Computed values

[r2SCAN+rVV10] Zr(NMe2)4 adsorbed on fluorinated monoclinic HfO2(001), with 7.6 bridging F per nm², 0.95 intact molecules per nm² (remark: one of several forms of this termination; the surface is metastable, as it has a lower form): deformation energy of the surface = 1.38 eV, deformation energy of the adsorbate = 2.52 eV, interaction energy of the deformed adsorbate and surface = -7.48 eV, nonlocal dispersion term of the adsorption energy = -1.21 eV
[r2SCAN+rVV10] SiMe3Cl adsorbed on hydroxylated β-Ga2O3(010), with 5.8 terminal OH and 5.8 bridging OH per nm², coverage 0.73 per nm², intact (remark: at best metastable, as a reacted form is lower in r2SCAN+rVV10): deformation energy of the surface = 0.06 eV, deformation energy of the adsorbate = 0.03 eV, interaction energy of the deformed adsorbate and surface = -0.78 eV, nonlocal dispersion term of the adsorption energy = -0.39 eV
[r2SCAN+rVV10] CH3F on clean anatase TiO2(101), 0.86 intact molecules per nm²: deformation energy of the surface = 0.07 eV, deformation energy of the adsorbate = 0.02 eV, interaction energy of the deformed adsorbate and surface = -0.77 eV, nonlocal dispersion term of the adsorption energy = -0.16 eV, zero-point energy change on adsorption = 0.05 eV, highest harmonic wavenumber of the adsorbate = 3167 cm-1
[r2SCAN+rVV10] Si(OEt)4 adsorbed on dried amorphous SiO2, with strained, exposed Si and 1.4 free OH per nm², 0.69 intact molecules per nm² (remark: one small patch, and a learned potential made the glass; the surface is metastable, as it has a lower form; at best metastable, as a reacted form is lower in r2SCAN+rVV10): deformation energy of the surface = 1.04 eV, deformation energy of the adsorbate = 0.34 eV, interaction energy of the deformed adsorbate and surface = -3.30 eV, nonlocal dispersion term of the adsorption energy = -0.64 eV
[r2SCAN+rVV10] HCl adsorbed on GaN(0001), with OH on three in four of the top Ga atoms and H2O on the rest, coverage 0.95 per nm², intact (remark: the slab has an unscreened polarization field; the surface is metastable, as it has a lower form; at best metastable, as a reacted form is lower in r2SCAN+rVV10): deformation energy of the surface = 0.19 eV, deformation energy of the adsorbate = 0.15 eV, interaction energy of the deformed adsorbate and surface = -0.81 eV, nonlocal dispersion term of the adsorption energy = -0.12 eV, zero-point energy change on adsorption = 0.05 eV, highest harmonic wavenumber of the adsorbate = 1658 cm-1
[r2SCAN+rVV10] Pt(MeCp)Me3 adsorbed on bare Mo(110), 0.89 intact molecules per nm² (remark: partly dissociated, with a bond stretched by over 18%): deformation energy of the surface = 0.53 eV, deformation energy of the adsorbate = 5.61 eV, interaction energy of the deformed adsorbate and surface = -10.15 eV, nonlocal dispersion term of the adsorption energy = -1.10 eV
[r2SCAN+rVV10] clean C54-TiSi2(001) with adsorbed SiHCl3, 0.64 intact molecules per nm² (remark: the thin slab distorts; the surface is metastable, as it has a lower form; at best metastable, as a reacted form is lower in r2SCAN+rVV10): deformation energy of the surface = 0.07 eV, deformation energy of the adsorbate = 0.07 eV, interaction energy of the deformed adsorbate and surface = -0.94 eV, nonlocal dispersion term of the adsorption energy = -0.36 eV, zero-point energy change on adsorption = 0.00 eV, highest harmonic wavenumber of the adsorbate = 2301 cm-1
[r2SCAN+rVV10] HBr on clean AlN(10-10), 1.08 intact molecules per nm² (remark: at best metastable, as a reacted form is lower in r2SCAN+rVV10): deformation energy of the surface = 0.05 eV, deformation energy of the adsorbate = 0.01 eV, interaction energy of the deformed adsorbate and surface = -0.82 eV, nonlocal dispersion term of the adsorption energy = -0.17 eV, zero-point energy change on adsorption = 0.05 eV, highest harmonic wavenumber of the adsorbate = 2459 cm-1
[r2SCAN+rVV10] H2S adsorbed on H-terminated Ge(111), with one H on each top Ge atom, 0.80 intact molecules per nm²: deformation energy of the surface = 0.00 eV, deformation energy of the adsorbate = 0.00 eV, interaction energy of the deformed adsorbate and surface = -0.12 eV, nonlocal dispersion term of the adsorption energy = -0.09 eV, zero-point energy change on adsorption = 0.02 eV, highest harmonic wavenumber of the adsorbate = 2694 cm-1
[r2SCAN+rVV10] Sn(NMe2)4 adsorbed on 4H-SiC(0001), with one OH on each top Si atom, 1.02 intact molecules per nm² (remark: an idealized termination): deformation energy of the surface = 0.31 eV, deformation energy of the adsorbate = 0.36 eV, interaction energy of the deformed adsorbate and surface = -1.53 eV, nonlocal dispersion term of the adsorption energy = -0.76 eV
[r2SCAN+rVV10] SiMe3(NMe2) adsorbed on Ru(0001), with a quarter layer of O in hcp hollows (2×2), coverage 0.99 per nm², intact: deformation energy of the surface = 0.11 eV, deformation energy of the adsorbate = 0.20 eV, interaction energy of the deformed adsorbate and surface = -1.51 eV, nonlocal dispersion term of the adsorption energy = -0.75 eV
[r2SCAN+rVV10] SiH2(NMe2)2 adsorbed on bare W(110), 0.88 intact molecules per nm²: deformation energy of the surface = 0.35 eV, deformation energy of the adsorbate = 2.00 eV, interaction energy of the deformed adsorbate and surface = -6.32 eV, nonlocal dispersion term of the adsorption energy = -0.85 eV